NbSe2 [P63/mmc] (layer: kind 1 of 2) was studied in r2SCAN+rVV10, where its exfoliation energy equals 25.1 meV/Å², its exfoliation energy equals 88 meV/atom, its layer states at Fermi level equals 0.67 per eV per atom, its layer work function equals 5.06 eV and its layer thickness between outermost nuclei equals 3.29 Å.

C14H14CoN8O2 [P21/c] was studied in r2SCAN+rVV10, where its exfoliation energy equals 20.7 meV/Å², its exfoliation energy equals 17 meV/atom, its layer ionisation energy equals 5.41 eV, its layer electron affinity equals 4.22 eV and its layer thickness between outermost nuclei equals 10.62 Å.

CrI6Y [C2] was studied in r2SCAN+U+rVV10, where its exfoliation energy equals 12.1 meV/Å², its exfoliation energy equals 68 meV/atom and its exfoliation energy from a better stacking equals 12.3 meV/Å².

Within r2SCAN+rVV10, IrSe4W [Cm] is found to have an exfoliation energy of 22.2 meV/Å², an exfoliation energy of 77 meV/atom and a layer step in vacuum level of 0.08 eV.

C12H8Cu2N4S3 [P2/c] was studied in r2SCAN+rVV10, where its exfoliation energy equals 14.3 meV/Å², its exfoliation energy equals 36 meV/atom, its layer ionisation energy equals 4.26 eV and its layer electron affinity equals 3.07 eV.

V2Se [P4/nmm] was studied in r2SCAN+rVV10, where its exfoliation energy equals 31.1 meV/Å², its exfoliation energy equals 51 meV/atom, its layer states at Fermi level equals 0.51 per eV per atom, its layer work function equals 4.23 eV and its layer net moment equals 0.38 μB per formula unit.

Within r2SCAN+rVV10, La2PtBr2 [R-3m] is found to have an exfoliation energy of 13.2 meV/Å², an exfoliation energy of 40 meV/atom, a layer states at Fermi level of 0.21 per eV per atom, a layer band overlap of 0.17 eV and a layer work function of 4.67 eV.

Within r2SCAN+rVV10, Al(OH)3 (aluminum hydroxide) [P21/c] is found to have an exfoliation energy of 48.3 meV/Å², an exfoliation energy of 75 meV/atom, a layer ionisation energy of 6.29 eV and a layer electron affinity of 0.91 eV.

Within r2SCAN+rVV10, Ba2PtGe [R3m] is found to have an exfoliation energy of 29.7 meV/Å², an exfoliation energy of 128 meV/atom, a layer work function of 2.57 eV, a layer thickness between outermost nuclei of 3.99 Å and a layer strain when freed of 1.4 %.

Within r2SCAN+rVV10, BrClZn [Cmc21] is found to have an exfoliation energy of 11.8 meV/Å², an exfoliation energy of 45 meV/atom, a layer ionisation energy of 7.66 eV, a layer electron affinity of 3.04 eV and a layer thickness between outermost nuclei of 4.80 Å.

Within r2SCAN+rVV10, C7H3NO4Pb [P21/c] is found to have an exfoliation energy of 16.3 meV/Å², an exfoliation energy of 16 meV/atom and a layer ionisation energy of 5.50 eV.

IrPdSr6 [C2/m] was studied in r2SCAN+rVV10, where its exfoliation energy equals 40.6 meV/Å², its exfoliation energy equals 266 meV/atom, its layer states at Fermi level equals 0.32 per eV per atom, its layer work function equals 2.48 eV and its layer thickness between outermost nuclei equals 3.91 Å.

AgBr6Cl2Fe2 [P-1] was studied in r2SCAN+U+rVV10, where its exfoliation energy equals 11.4 meV/Å², its exfoliation energy equals 39 meV/atom, its layer ionisation energy equals 7.81 eV and its layer electron affinity equals 7.32 eV.

NbSe8Zr3 [R-3m] was studied in r2SCAN+rVV10, where its exfoliation energy equals 18.3 meV/Å², its exfoliation energy equals 73 meV/atom, its exfoliation energy from a better stacking equals 20.7 meV/Å², its layer states at Fermi level equals 0.22 per eV per atom and its layer work function equals 5.31 eV.

Within r2SCAN+rVV10, Ta3TeI3Br4 [P3m1] is found to have an exfoliation energy of 15.3 meV/Å², an exfoliation energy of 66 meV/atom and an exfoliation energy from a better stacking of 15.6 meV/Å².

CFeSr [P4/nmm] was studied in r2SCAN+rVV10, where its exfoliation energy equals 83.3 meV/Å², its exfoliation energy equals 173 meV/atom, its layer states at Fermi level equals 0.84 per eV per atom, its layer work function equals 3.58 eV and its layer thickness between outermost nuclei equals 5.05 Å.

Ba6RhIr [C2/m] was studied in r2SCAN+rVV10, where its exfoliation energy equals 34.7 meV/Å², its exfoliation energy equals 241 meV/atom, its layer states at Fermi level equals 0.92 per eV per atom, its layer work function equals 2.45 eV and its layer net moment equals 0.57 μB per formula unit.

Br4NaU [C2/m] was studied in r2SCAN+rVV10, where its exfoliation energy equals 9.8 meV/Å², its exfoliation energy equals 53 meV/atom and its exfoliation energy from a better stacking equals 10.3 meV/Å².

AgPdBr4 [C2/c] was studied in r2SCAN+rVV10, where its exfoliation energy equals 18.3 meV/Å², its exfoliation energy equals 82 meV/atom, its layer work function equals 6.13 eV, its layer net moment equals 0.03 μB per formula unit and its layer thickness between outermost nuclei equals 3.10 Å.

AgPuCl4 [C2/m] was studied in r2SCAN+rVV10, where its exfoliation energy equals 11.7 meV/Å², its exfoliation energy equals 54 meV/atom and its exfoliation energy from a better stacking equals 12.7 meV/Å².

Hf3NbS8 [R-3m] was studied in r2SCAN+rVV10, where its exfoliation energy equals 17.7 meV/Å², its exfoliation energy equals 65 meV/atom, its exfoliation energy from a better stacking equals 19.4 meV/Å² and its layer states at Fermi level equals 0.18 per eV per atom.

SiTe (silicon monotelluride) [C2] was studied in r2SCAN+rVV10, where its exfoliation energy equals 15.5 meV/Å², its exfoliation energy equals 68 meV/atom and its layer ionisation energy equals 4.46 eV.

Within r2SCAN+rVV10, Br4Cl3SeY3 [P3m1] is found to have an exfoliation energy of 10.3 meV/Å², an exfoliation energy of 53 meV/atom, an exfoliation energy from a better stacking of 10.5 meV/Å² and a layer step in vacuum level of 0.34 eV.

Within r2SCAN+rVV10, Ba4InN [Cmcm] is found to have an exfoliation energy of 32.5 meV/Å², an exfoliation energy of 118 meV/atom, an exfoliation energy from a better stacking of 35.4 meV/Å², a layer states at Fermi level of 0.68 per eV per atom and a layer work function of 2.31 eV.